Ag₃SnI₂F₆ (C2/m, No. 12) by HSE06 -> calculated energy gap 0.00 eV
Sc₂TiRu₂ (Cmmm, No. 65) by r2SCAN -> calculated energy gap 0.00 eV
Rb₃ScBi₂ (Ibam, No. 72) by r2SCAN+rVV10 -> calculated energy gap 0.75 eV
Pd8Zn2Si (Immm) by HSE06 -> calculated energy gap 0.00 eV